When monoclinic La16Ni7CoO32 in P2/m, no. 10 is calculated with r2SCAN+U, the atomic volume is 13.7 A^3/atom. We ran r²SCAN on Mg2IrCu3 in P63/mmc (remark: with spin-orbit coupling) and found that its energy above the convex hull of competing phases is 42 meV atom⁻¹. When trigonal Sc6Ta3C6S2Br in P-3m1, no. 164 is calculated with r²SCAN, the ΔHf is -1.22 eV atom⁻¹. When triclinic Hf7AsO16 in P1, no. 1 is calculated with r²SCAN, the atomic volume is 11.5 A^3/atom. When La16Ti15ReGe16 in I-42m is calculated with r²SCAN, the ρ is 6.29 g/cm3, the energy above the convex hull of competing phases is 41 meV atom⁻¹, the crystal binding energy relative to isolated atoms is 4.94 eV atom⁻¹ and the DOS at EF is 0.29 per eV per atom. When half-Heusler ThNiSn is calculated with r2SCANh, the net magnetization is 0.00 μ_B/atom. When the (100) facet of orthorhombic carbon (C) in Immm, no. 71 is calculated with r2SCAN+rVV10, the surface energy γ is 0.11 J m⁻². Experimentally, C (graphite, P63/mmc) has a mean surface energy of 0.11 J/m² (powder). When the trigonal K2Cd3Te4 (02-21) surface in P-3m1, no. 164 is calculated with r2SCAN+rVV10, the ionization potential is 4.66 eV. We ran the study of adsorption in HSE06 (starting from r2SCAN+rVV10's structures) on the monoclinic Na3CuSc2In2S8 (102) surface in P2/m, no. 10 (slab: large) and found that its HSE06 adsorption energy of CO is -0.42 eV. When hexagonal CaMg2Al6O12 in P-6, no. 174 is calculated with HSE06, the net magnetization is 0.00 μ_B/atom. We ran r2SCAN+rVV10 on orthorhombic Ac5InAs4 in Cmcm, no. 63 and found that its ρ is 7.63 g/cm3, its energy above the convex hull of competing phases is 13 meV atom⁻¹, its crystal binding energy relative to isolated atoms is 4.94 eV atom⁻¹ and its DOS at EF is 0.26 per eV per atom. When monoclinic La2N3H3 in C2/m, no. 12 is calculated with r²SCAN, the net magnetization is 0.00 μ_B/atom.